Calculated properties

Formula & Space group & Case & Theory & Remark & Defect formation energy [eV] \\
\hline
thallium lead hafnium selenide (Tl$_2$PbHfSe$_4$) & C2/c, #15 & neutral lead vacancy defect, 32-atom host supercell, chemical potentials taken from the elemental phases & r2SCAN & - & 2.67 \\
copper aluminum telluride (Cu$_3$AlTe$_4$) & I-42m, #121 & neutral copper vacancy defect (site 1 of 2), 32-atom host supercell, chemical potentials taken from the elemental phases & r2SCAN & - & 0.95 \\
Ag9 B1 S6 & P1, #1 & neutral silver vacancy defect (site 9 of 9), 32-atom host supercell, chemical potentials taken from the elemental phases & MS0 & doubtful: it includes the strain energy of another functional's geometry & 0.27 \\
strontium cobalt zinc phosphide (SrCoZnP) & P4/nmm, #129 & neutral zinc on the cobalt site, 32-atom host supercell, chemical potentials taken from the elemental phases & SevenNet-l3i5 (machine-learned potential) & - & 0.74 \\